Simulation summary

DFT-LDA predicts that Ag4Rh2HgSi (R3m) (on the lattice of Li4Rh2HgSi) has an electronic DOS in a window of about ±0.2 eV centered on the Fermi energy of 0.429 states/eV per atom. vdW-DF-C09 gives Ti6AlSiC4 (P-6m2) (-2.25% biaxial strain in the (0001) plane, other dimensions held) a calculated bandgap of 0.00 eV. GGA-PBE predicts that InGa3As2Sb2 (Cmm2) (+1% (001) biaxial strain) (remark: without LO-TO splitting) has a top zone-centre optical mode of 216 cm⁻¹. WC predicts that inverse perovskite Ba3PbO (remark: doubtful) has a G_VRH of 26.48 GPa, a VRH-averaged elastic modulus E of 65.20 GPa, a C11 of 76.62 GPa, a C12 of 22.33 GPa, a C44 of 26.05 GPa and a VRH Poisson's ratio of 0.231.